a free-standing (001) film of 6 cation layers cut from antipolar orthorhombic (Pbca) ZrO2, indexed on a 10.1 × 5.3 × 5.1 Å cell, with 2 × (O replaced by NH) on each face per 53 Å² cell; r²SCAN+rVV10 (remark: not checked against measurements); deviation of the cation interplanar spacing d_1,2 from its bulk value (planes indexed from the surface, averaged over the two film surfaces): -2.2 %; deviation of the cation interplanar spacing d_2,3 from its bulk value (planes indexed from the surface, averaged over the two film surfaces): 0.3 %; deviation of the cation interplanar spacing d_3,4 from its bulk value (planes indexed from the surface, averaged over the two film surfaces): 0.2 %
a free-standing (001) film of 6 cation layers cut from tetragonal (P42/nmc) HfO2, indexed on a 3.6 × 3.6 × 5.2 Å cell, with 1 × (O replaced by 2 Cl) on each face per 25 Å² cell; r²SCAN+rVV10 (remark: not checked against measurements; it may have no barrier to the lower form; only metastable); deviation of the cation interplanar spacing d_1,2 from its bulk value (planes indexed from the surface, averaged over the two film surfaces): -4.1 %; deviation of the cation interplanar spacing d_2,3 from its bulk value (planes indexed from the surface, averaged over the two film surfaces): 0.5 %; deviation of the cation interplanar spacing d_3,4 from its bulk value (planes indexed from the surface, averaged over the two film surfaces): -1.0 %
free-standing (111) slab of monoclinic (P21/c) Hf₀.₅Zr₀.₅O₂ with 5 cation layers, alternating Hf and Zr planes, 3 NH₃ adsorbed per 49 Å² cell on each surface; r²SCAN+rVV10 (remark: not checked against measurements); deviation of the cation interplanar spacing d_1,2 from its bulk value (planes indexed from the surface, averaged over the two film surfaces): 0.0 %; deviation of the cation interplanar spacing d_2,3 from its bulk value (planes indexed from the surface, averaged over the two film surfaces): 0.2 %